{"compound": "InAlN2", "space_group": "P3m1, No. 156", "system": "(11-20) face, 8.3 Å film", "method": "HSE06@PBE", "calculated E_g [eV]": 2.10, "expt.": "Al0.5In0.5N (alloy, wurtzite, P63mc): optical gap = 2.56 eV (film, sputtered on sapphire, degenerate n-type 10^20-10^21 cm-3, Burstein-Moss shifted)"}